Calculated properties

Mn3FePt2Ni6 in Pmm2 | GGA-PBEsol | DOS near EF (about ±0.4 eV) 1.057 states/eV per atom | spin polarisation near the Fermi level 14.10 % | highest spin magnetic moment among all atomic sites 3.305 μ_B